{"formula": "a-HfO2 (6.7 OH/nm²)", "case": "reaction O-H* + HfCl4 → O-HfCl3* + HCl at a full inhibitor layer of pivalic acid (bound by tBuCOOH + OH* → C5H9O2* + H2O; 3.3 per nm²), 1.19 nm² periodic slab, gas held at 10 Pa", "xc": "transition-state theory on rev-vdW-DF2//r²SCAN+rVV10", "remark": "not checked against measurements; one patch of a glass that a learned potential made; the inhibitors move aside, over an unknown barrier; with estimated vibrations", "E_a for desorption of the gaseous product (Arrhenius, 250 °C) [eV]": 0.58, "lg(k_des/s⁻¹) for gaseous product desorption, T = 250 °C": 8.7}